Computed values

formula  symmetry  case  method  remark  e²qQ/h for ⁶⁹Ga [MHz]  atomic spin population (Voronoi partitioning) [electrons]
β-Ga2O3  -  pair made of gallium-site hafnium and a gallium vacancy, charge -1, spin 1/2, on the Ga site with 4 O at a mean 1.84 Å and the Ga site with 4 O at a mean 1.84 Å, about Cs symmetry, nucleus: Ga with 4 O at 1.83 to 1.86 Å, 4.28 Å from the atom with the most spin  r2SCAN on HSE06 geometries  this charge is never the stable one  15.0  0.000
wurtzite GaN  P63mc  pair made of gallium-site germanium and gallium-site lithium, charge +1, spin 1, about C1 symmetry, nucleus: Ga with 4 N at 1.92 to 1.96 Å, 1.94 Å from the atom with the most spin  DD-PBE0 on HSE06 geometries  -  -13.1  -0.005